Simulation summary

| Formula | Case | Functional | Remark | Δ(E$_{CBM}$ − E$_F$) at the top interface relative to the stoichiometric termination [eV] |
|---|---|---|---|---|
| a shorted capacitor of polar (Pca21) Hf0.5Zr0.5O2 (111) between Ru(0001) electrodes | 6 cation planes thick, ordered alloy, hcp Ru strained to fit the film, abrupt single-domain model, polarization counted from cubic fluorite, with 1/2 N added for each outermost cation at its top interface, polarized toward the top interface | r2SCAN+rVV10 | not checked against measurements | 0.14 |
| a shorted capacitor of polar (Pca21) Hf0.5Zr0.5O2 (001) between Mo(110) electrodes | 8 cation planes thick, ordered alloy, bcc Mo strained to fit the film, abrupt single-domain model, polarization counted from cubic fluorite, with 1/2 O removed and 1/2 N added for each outermost cation at its top interface, polarized away from the top interface | LDA on r2SCAN+rVV10 geometries | not checked against measurements | -0.09 |
| wurtzite Al$_{0.67}$Sc$_{0.33}$N(0001) capacitor with short-circuited Al(111) electrodes | 8 cation planes thick, ordered alloy with zigzag chains of the rarer cation, fcc Al strained to fit the film, abrupt single-domain model, with 1/3 N removed for each outermost cation at its top interface, polarized away from the top interface | PBEsol on r2SCAN+rVV10 geometries | not checked against measurements; an electrode reconstructed in the reference capacitor | -0.19 |